According to HSE06 ΔSCF on r2SCAN geometries, Bi on In's site in bixbyite In2O3 (Ia-3) (charge 0, on the In site with 6 O at 2.13 to 2.23 Å, atom: Bi with 6 O at 2.25 to 2.36 Å, part of the defect) (remark: such values missed their lab check, which had only other elements; the frozen core may make Bi's shifts too large) has a core-level Bi 4f binding-energy shift (relative to Bi on In's site at charge +2) of -1.87 eV. At the r2SCAN ΔSCF level, a native Si interstitial complexed with Bi at a substitutional site in diamond cubic silicon (charge +1, atom: Bi with 4 Si at 2.62 to 2.66 Å, part of the defect) (remark: such values missed their lab check, which had only other elements; one k-point can split like atoms by about 0.3 eV; the frozen core may make Bi's shifts too large) shows a core-level Bi 4f binding-energy shift (relative to Bi on Si's site at charge +1) of -0.29 eV, an initial-state part of the Bi 4f shift (relative to Bi on Si's site at charge +1) of -0.17 eV and a final-state (screening) part of the Bi 4f shift (relative to Bi on Si's site at charge +1) of -0.12 eV. According to PBEsol ΔSCF on r2SCAN geometries, a Bi substitutional on Sn in rutile tin dioxide (P42/mnm) (charge -1, atom: Bi with 6 O at 2.22 to 2.27 Å, part of the defect) (remark: such values missed their lab check, which had only other elements; the frozen core may make Bi's shifts too large; less sure, as charge may have moved towards the hole) has a core-level Bi 4f binding-energy shift (relative to Bi on Sn's site at charge +1) of -2.04 eV. At the HSE06 ΔSCF on r2SCAN geometries level, a Bi substitutional on Al in alpha-alumina (R-3c) (charge 0, atom: Bi with 6 O at 2.14 to 2.34 Å, part of the defect) (remark: such values missed their lab check, which had only other elements; the frozen core may make Bi's shifts too large) shows a core-level Bi 4f binding-energy shift (relative to Bi on Al's site at charge +2) of -2.53 eV.